First-principles data

amorphous HfO2 surface with an OH density of 6.7 nm⁻², reaction O-H* + Hf(NMe2)4 → O-Hf(NMe2)3* + HNMe2 (Hf(NMe2)4 = tetrakis(dimethylamido)hafnium) at a full inhibitor layer of imidazole (bound by imidazole + OH* → C3H3N2* + H2O; 3.3 per nm²), surface cell area 1.19 nm²
functional: optB88-vdW//r2SCAN+rVV10
remark: not checked against measurements; one patch of a glass that a learned potential made
ETS relative to the separated reactants: -1.48 eV
TS energy on the inhibited surface relative to that on the uninhibited surface, each at its best site: 0.53 eV
final-state energy with products adsorbed, relative to reactants at infinite separation: -2.01 eV
reaction energy from the separated reactants to the separated products: -2.17 eV

bare TiN(100) surface, reaction [C5H4N]* + Mo(cht)(CO)3 → [C5H4N]Mo(cht)(CO)2* + CO (Mo(cht)(CO)3 = tricarbonyl(cycloheptatriene)molybdenum) at a full inhibitor layer of pyridine (bound by pyridine → C5H4N* + ½ H2; 4.5 per nm²), less one molecule per cell,, surface cell area 1.78 nm²
functional: optB88-vdW//r2SCAN+rVV10
remark: not checked against measurements; a spectator ligand has slipped on or left its metal
ETS relative to the separated reactants: 2.06 eV
reaction energy from the separated reactants to the separated products: 1.81 eV